DFT results

cubic perovskite MgCsF3, P4/mbm starting geometry; DSH; theoretical E_gap: 12.13 eV
SnZn2Ni4Fe in P4/mmm; r2SCAN meta-GGA (remark: not the ground state; doubtful); heat of formation: -0.12 eV per atom
BaZn2O3 in Cmmm; PET-OMat-S (machine-learned potential); wavenumber of the lowest-lying optical phonon at the Brillouin zone centre (negative if imaginary): 31.10 cm⁻¹
CdBaSeTe in R3m; HSE06 hybrid DFT; heat of formation: -1.26 eV per atom
IrPt4Ag3 in P3m1, +1.5% biaxial strain in the (0001) plane, other dimensions held; PET-OMat-S (machine-learned potential); elastic strain energy: 8.975 meV atom⁻¹; average in-plane normal stress (+ tensile, − compressive): 5.570 GPa
NiSrBaSbO6 in F-43m; BLYP (remark: doubtful: the average over energy may be far from the value at the Fermi level itself, and can even change the other way); density of states within about 0.2 eV of the Fermi energy: 0.179 states/eV per atom
SnY2MgO6 in P-6m2, in the unit cell of MgSc2SnO6; HSE06 hybrid DFT; theoretical smallest valence-to-conduction band gap at the same k-point: 2.319 eV
Cd3MnMg4S4Te4 in Cm, [010] axis strained uniaxially by +3%; DFT (PBEsol); largest atomic spin magnetic moment: 4.218 μB; elastic strain energy: 3.009 meV atom⁻¹; uniaxial stress (+ tensile, − compressive): 1.155 GPa
PdPt2La3Mg3 in P-62m; OFR2 (remark: doubtful: it includes the strain energy of another functional's geometry); heat of formation: -0.83 eV per atom
Ga3VMn2 in P4/mmm; r2SCAN meta-GGA; density of states within about 0.4 eV of the Fermi energy: 0.537 states/eV per atom; largest atomic spin magnetic moment: 3.266 μB
NaBrF2 in R-3m, -2.4% biaxial strain parallel to (0001); r2SCAN meta-GGA; cell volume per atom: 17.3 Å3/atom
GaFe5Si2 in I4/mmm; DFT (PBEsol); heat of formation: -0.39 eV per atom
LiNa2AsSe4 in I-4; DFT (PBEsol); harmonic mean of the directional hole effective masses: 0.895 m_e; median photon energy of the optical transitions: 4.473 eV
InAlGa4Sc2O12 in C2; r2SCAN meta-GGA; cell parameter a: 9.660 Å; b-axis lattice constant: 9.052 Å; lattice constant c: 5.308 Å; crystal density: 5.092 g/cm3; mean nearest-neighbor separation: 1.882 Å; interaxial angle β in the conventional cell: 99.17 deg
PdS6Br2 in P-1, [001] axis strained uniaxially by -0.5%; HSE06 hybrid DFT; theoretical E_gap: 1.96 eV
SnTe in P63/mmc; r2SCAN meta-GGA; crystal density: 6.208 g/cm3; mean nearest-neighbor separation: 3.212 Å; cell parameter a: 4.397 Å; lattice constant c: 7.869 Å; average nearest-neighbor distance at the 6-coordinate Sn site: 3.212 Å; vs experiment: SnTe (Fm-3m): density 6.48 g/cm³